Compound  System  Method  Remark  Result
amorphous InGaZnO4 of low density (5.24 g/cm³)  Ga atom (neighbours O at 1.82, 1.82 and 1.83 Å; H at 1.63 Å; nearest metal Zn at 2.66 Å; 1.63 Å from the defect) at interstitial H (charge -1; as H on metal; nearest metals Ga at 1.6 Å, Zn at 1.7 Å, In at 3.3 Å, Ga at 3.4 Å and In at 3.4 Å)  LAK on r2SCAN geometries  such values missed their lab check; a learned potential made the glass; usually not the lowest form at this charge; the sign means little, as η is near 1  ⁷¹Ga quadrupolar coupling constant C_Q -7.9 MHz; electric-field-gradient (EFG) asymmetry η 0.92
amorphous oxide with a metal composition of In:Ga:Zn = 1:3:2  Ga atom (bonded to 4 O at 1.80 to 1.86 Å), defect-free quenched configuration #5  HSE06 on r2SCAN geometries  such values missed their lab check; a learned potential made the glass  ⁷¹Ga quadrupolar coupling constant C_Q -14.1 MHz
amorphous form of Ga2O3  Ga atom (bonded to 5 O; 3.55 Å from the defect) at an O vacancy (charge +2; the missing O was bonded to 4 Ga; nearest metals Ga at 2.1 Å, Ga at 2.2 Å, Ga at 2.3 Å, Ga at 2.4 Å and Ga at 3.3 Å)  r²SCAN  such values missed their lab check; a learned potential made the glass  ⁷¹Ga quadrupolar coupling constant C_Q 9.9 MHz; electric-field-gradient (EFG) asymmetry η 0.45